compound & system & method & remark & result \\
\hline
SiICH$_{2}$CHCH$_{2}$ on Si-terminated RhSi(011) in the MnP structure, indexed with b < a < c & - & rev-vdW-DF2 & - & net Bader charge of the adsorbate -0.70 e; adsorbate-induced work function change, one adsorbate per 1.58 nm² -0.30 eV; ω$_{max}$ of the adsorbate (harmonic) 2973 cm-1 \\
polar o-phase (Pca21) Hf$_{0.5}$Zr$_{0.5}$O$_{2}$ (110) film with 4 layers of metal ions and vacuum on both sides & polar axis along c, alternating Hf and Zr planes, clean surfaces & r²SCAN+rVV10 & this method missed its lab check & percent change in the distance between cation planes 1 and 2 with respect to the bulk (counting inward from each surface and averaging the two) -22.9 %; percent change in the distance between cation planes 2 and 3 with respect to the bulk (counting inward from each surface and averaging the two) 15.8 % \\